CuCoS2 [R-3m] was studied in TM, where its electron effective mass equals 0.48 m_e.
Within r2SCAN meta-GGA, Ti2Pd2GaBi [I-42d] is found to have an electron effective mass of 0.88 m_e.
Within DFT-LDA, AlZrTaO6 [P4_2nm] is found to have an electron effective mass of 1.07 m_e.
Within HSEsol, BaSr2Mg3O6 [C2] is found to have an electron effective mass of 0.41 m_e.
Within DFT-LDA, an ultrathin sheet of SnZnSSe [P3m1] (2-layer slab) is found to have an electron effective mass of 0.48 m_e.
Rb2SrZn2Se3S [Cm] was studied in DFT-LDA, where its electron effective mass equals 0.21 m_e.
ZrSn2PtSe8 [C2] was studied in DFT-LDA (remark: doubtful), where its electron effective mass equals 0.68 m_e.
Within DFT (PBEsol), Cu2HfSeS2 [P21/m] is found to have an electron effective mass of 0.70 m_e.
Rb6TeSF2 [Fm-3m] was studied in DFT (PBEsol), where its electron effective mass equals 0.26 m_e.
Within r2SCAN+D3(BJ), a sheet of In6TeS3Se2 [Cm] (2 layers) is found to have an electron effective mass of 0.20 m_e.
Tl2HgSiTe4 [I-42m] was studied in r2SCAN meta-GGA, where its electron effective mass equals 0.16 m_e.
Within DFT (PBEsol), Na2LaSbTe3S [Pm] (remark: doubtful) is found to have an electron effective mass of 0.25 m_e.
Within vdW-DF2, an ultrathin sheet of KSnFBr2 [P2_1/m] (layer number N = 1) is found to have an electron effective mass of 0.45 m_e.
ordered Sn0.25Si0.75O2 [P-4m2] was studied in LAK, where its electron effective mass equals 0.69 m_e.
Within DFT-LDA, TlCdInBr6 [P312] (remark: doubtful) is found to have an electron effective mass of 0.55 m_e.
Mg2PbF6 [P-31m] was studied in DFT-LDA, where its electron effective mass equals 0.67 m_e.
LiZrRhSn [F-43m] was studied in r2SCAN meta-GGA, where its electron effective mass equals 2.46 m_e.
Within optB88-vdW, a sheet of MoSSe [R3m] (1 layer) is found to have an electron effective mass of 0.53 m_e.
Within HSE06 hybrid DFT, Mg3Zn3S5Se [Cm] is found to have an electron effective mass of 0.22 m_e.
TlCdAsBr6 [P312] was studied in r2SCAN meta-GGA, where its electron effective mass equals 1.28 m_e.
Within DFT (PBEsol), KHI2 [I4/mcm] (remark: doubtful: two programs disagree under PBEsol) is found to have an electron effective mass of 0.29 m_e.
ordered Cd0.6Zn0.4S0.4Te0.6 [Imm2] was studied in DFT-LDA, where its electron effective mass equals 0.06 m_e.
Within HLE16, an ultrathin sheet of Pd2GeO6 [C2/m] (layer number N = 1) is found to have an electron effective mass of 1.90 m_e.
CsKSiF6 [F-43m] was studied in BLYP, where its electron effective mass equals 0.56 m_e.